First-principles data

Ac₂NaTe₄Tl [No. 10]
functional: r2SCAN+rVV10 shifted to the HSE06 gap
n(0): 2.65
electronic dielectric constant: 7.04
optical constant n at 589 nm: 2.97
birefringence Δn at long wavelengths: 0.079
Δn(589 nm): 0.130
direct-transition absorption onset at α = 1 × 10⁴ cm⁻¹: 2.56 eV

Cs2LiVCl6 [P-3m1]
functional: r2SCAN+U+rVV10
principal EFG component V_zz at the Cl site: 8.53 ×10²¹ V/m²
EFG asymmetry parameter η at the Cl site: 0.46
unsigned quadrupole coupling constant (QCC) of Cl: 16.9 MHz
highest-frequency Cl NQR line: 8.72 MHz

La2Rh4GaGe3 [P-4m2]
functional: DFT (r2SCAN)
orbital-resolved DOS at E_F for Ge 4p (eV⁻¹ per Ge atom): 0.48

Mg2PtAg [Fm-3m]
functional: DFT (r2SCAN)
plasma frequency: 7.77 eV
rms Fermi velocity ⟨v_F²⟩^(1/2): 11.3 ×10⁵ m/s
ρ_0 × λ: 9.37 ×10⁻¹⁶ Ω m²

C15H14AuCl2NS2 [C2/c]
functional: r2SCAN+rVV10
nearest-neighbour H–C distance: 1.08 Å
nearest-neighbour N–C distance: 1.31 Å
C–C nearest-neighbor distance: 1.39 Å
nearest-neighbour C–S distance: 1.73 Å
nearest-neighbour Au–S distance: 2.32 Å
nearest-neighbour Au–Cl distance: 2.33 Å

Au₈BiSr₃ [No. 160]
functional: DFT (r2SCAN)
Re ε_r at 633 nm wavelength: -7.7
Im(ε) at 633 nm: 18

Ba₅Bi₃ [No. 193]
functional: r2SCAN+rVV10
stiffness coefficient c11: 63.6 GPa
stiffness coefficient c12: 18.6 GPa
stiffness coefficient c13: 13.7 GPa
stiffness coefficient c33: 33.4 GPa
stiffness coefficient c44: 11.8 GPa

ScMn6AlGe5 [P-6m2]
functional: DFT (r2SCAN)
germanium 4s occupation number per atom: 1.5
barycentre of the filled part of the Ge 4s band referenced to the Fermi energy: -8.90 eV
germanium 4p occupation number per atom: 3.1
barycentre of the filled part of the Ge 4p band referenced to the Fermi energy: -3.49 eV

Ca₂O₆OsRu [No. 11]
functional: DFT (r2SCAN)
average atomic basin volume of calcium from Bader analysis: 11.1 Å3
average atomic basin volume of ruthenium from Bader analysis: 11.3 Å3
average atomic basin volume of osmium from Bader analysis: 11.1 Å3
average atomic basin volume of oxygen from Bader analysis: 11.7 Å3

BaInZn [No. 194]
functional: DFT (r2SCAN)
hyperbolic bandwidth: 0.00 eV
average imaginary part of the interband relative permittivity (800–2500 nm): 39

C₉H₁₀NO₉Tb [No. 2]
functional: r2SCAN+rVV10
remark: 4f levels left out
calculated E_g^dir: 2.98 eV

F₁₂KRh₃Tl₂ [No. 166]
functional: DFT (r2SCAN)
effective mass of electrons: 3.80 m_e

Mo3MnAl2C2 [P3m1]
functional: DFT (r2SCAN)
bulk modulus B_0: 180 GPa

BiCrMoNaO₈ [No. 82]
functional: DFT (r2SCAN)
highest-frequency Mo NQR line: 0.634 MHz

Ca2Pd4GeP3 [P-4m2]
functional: DFT (r2SCAN)
L* (CIELAB colour): 81
a* value: -4
CIE 1976 b* coordinate: 22
CIELAB chroma C*: 22

Ba₂GeOSr [No. 123]
functional: r2SCAN+rVV10
L* (CIELAB colour): 67
a* value: -1
CIE 1976 b* coordinate: 0.00
CIELAB chroma C*: 1

Cu3NbTe3Se [R3m]
functional: r2SCAN+rVV10 shifted to the HSE06 gap
n(0): 3.04
electronic dielectric constant: 9.25
optical constant n at 589 nm: 3.71
birefringence Δn at long wavelengths: 0.104
Δn(589 nm): 0.163
direct-transition absorption onset at α = 1 × 10⁴ cm⁻¹: 2.23 eV

YbMnGe [Pnma]
functional: DFT (r2SCAN)
bare Drude plasma energy: 1.09 eV
lowest of the three principal unscreened plasma energies: 0.91 eV
lowest plasmon energy: 14.86 eV
solar absorptance of an opaque sample: 54 %
visible light transmittance of a 10 nm film: 27 %
hyperbolic bandwidth: 0.00 eV

FeInV₆ [No. 200]
functional: DFT (r2SCAN)
principal EFG component V_zz at the V site: 2.95 ×10²¹ V/m²
EFG asymmetry parameter η at the V site: 0.93
unsigned quadrupole coupling constant (QCC) of V: 3.70 MHz
highest-frequency V NQR line: 0.719 MHz
principal EFG component V_zz at the Fe site: 0.00 ×10²¹ V/m²
principal EFG component V_zz at the In site: 0.00 ×10²¹ V/m²

Ca₂N₅TaW [No. 36]
functional: DFT (r2SCAN)
mean atomic volume: 13 Å^3/atom

CaIn2Cl6 [C2/c]
functional: r2SCAN+rVV10
E_hull: 61 meV atom⁻¹
cohesive energy per atom: 3.46 eV per atom
crystallographic density D_x: 2.76 g/cm3

AuBaSb₂ [No. 63]
functional: r2SCAN+rVV10
average atomic basin volume of barium from Bader analysis: 28.4 Å3
average atomic basin volume of gold from Bader analysis: 26.5 Å3
average atomic basin volume of antimony from Bader analysis: 32.1 Å3

La₄S₂SbSe [No. 10]
functional: r2SCAN+rVV10
imaginary part of the dielectric constant due to interband transitions at 0.5 eV: 67
imaginary part of the dielectric constant due to interband transitions at 0.75 eV: 29
imaginary part of the dielectric constant due to interband transitions at 1 eV: 11
imaginary part of the dielectric constant due to interband transitions at 1.25 eV: 5.3
imaginary part of the dielectric constant due to interband transitions at 1.5 eV: 3.3
imaginary part of the dielectric constant due to interband transitions at 2 eV: 2.9

B₄CrMg [No. 55]
functional: DFT (r2SCAN)
calculated derivative of the smallest direct gap with respect to ln V: 1.41 eV
slope of ln(magnetic moment) vs. ln(volume): 1.94
B: 175 GPa